Rh [Fm-3m], unsupported Ø 0.56 nm nanowire with [111] axial orientation, made, 12 atoms in one repeat length | RPBE on rescaled r2SCAN geometries (remark: this method missed its lab check on elements' work functions) | Φ 4.26 eV
hexagonal GaN, arsenic at the nitrogen position (AsN), charge +1, spin 1/2, about C1 symmetry, nucleus: Ga with 3 N at 1.90 to 1.91 Å and 1 As at 2.36 Å, 2.36 Å from the atom with the most spin | PBEsol on HSE06 geometries (remark: the isotropic part lacks core polarization) | gallium-69 contact hyperfine constant -34.3 MHz | axial hyperfine coupling constant b of ⁶⁹Ga (with A∥ = a + 2b) 24.0 MHz
B2 RuAl, rhodium at the ruthenium position (RhRu) | RPBE (remark: not checked against measurements) | relaxation volume -0.2 Å³ | slope of the defect formation energy versus biaxial strain in the (001) plane (tensile positive) 2 meV/% | formation energy change per unit tensile strain under [100] uniaxial stress 1 meV/%
Be/Ge co-substituted wurtzite AlN with cation-site fractions of 4.17% Be and 4.17% Ge, fully relaxed, single Al₄₄Be₂Ge₂N₄₈ SQS | r2SCAN+rVV10 (remark: this method missed its lab check) | square of the thickness-mode electromechanical coupling factor kt 6.1 %
bare Ru(0001), reaction Hf(MeCp)2Me(OMe) → C14H19HfO* + H* (by C-H scission; Hf(MeCp)2Me(OMe) = methoxo(methyl)bis(methylcyclopentadienyl)hafnium) at a full inhibitor layer of trimethoxy(propyl)silane (bound by Si(nPr)(OMe)3 → SiC6H15O3* + ½ H2; 1.9 per nm²), less one molecule per cell,, 1.57 nm² cell | rev-vdW-DF2//r2SCAN+rVV10 (remark: not checked against measurements; other bonds change too) | energy change of reaction from isolated reactants to adsorbed products -1.48 eV
gas-phase dissociation iPr-fmd → (CH3)2CHNCNCH(CH3)2 + H, parent molecule: the neutral radical of the N,N'-diisopropylformamidinato ligand | PBE0-D3(BJ)//ωB97X-D3(BJ) (remark: not checked against measurements) | dissociation energy at 0 K 1.46 eV
(101) surface of α-cristobalite SiO₂ with a single-silanol density of 4.9 nm⁻², etch step (*O)3GeF + H2O(g) → (*O)2GeF(OH) + *OH (H2O breaking the Ge-O back bond; Ge in place of the reacting Si atom), cell area 1.63 nm² | transition-state theory on rev-vdW-DF2//r2SCAN+rVV10 (remark: r2SCAN+rVV10 missed its lab check on barriers; a higher saddle may lie on the way) | base-10 logarithm of the reaction rate in s⁻¹ per unoccupied site, starting from the gaseous reactant at 1 Torr and 25 °C -8.4 | base-10 logarithm of the reaction rate in s⁻¹ per unoccupied site, starting from the gaseous reactant at 1 Torr and 250 °C -4.1 | base-10 logarithm of the reaction rate in s⁻¹ per unoccupied site, starting from the gaseous reactant at 1 Torr and 600 °C -1.7 | decadic logarithm of the barrier-crossing rate constant in s⁻¹ from the adsorbed state at 25 °C -8.1 | decadic logarithm of the barrier-crossing rate constant in s⁻¹ from the adsorbed state at 250 °C 0.4 | decadic logarithm of the barrier-crossing rate constant in s⁻¹ from the adsorbed state at 600 °C 4.9
free pair of neutral zinc and germanium atoms, lowest state found, impact parameter b = 0, vs. Ecm | scalar-relativistic MP2 (remark: not checked against measurements) | minimum internuclear distance at a collision energy of 1 eV 1.868 Å | minimum internuclear distance at a collision energy of 3 eV 1.726 Å | minimum internuclear distance at a collision energy of 10 eV 1.498 Å | minimum internuclear distance at a collision energy of 30 eV 1.256 Å | minimum internuclear distance at a collision energy of 100 eV 1.003 Å | minimum internuclear distance at a collision energy of 300 eV 0.795 Å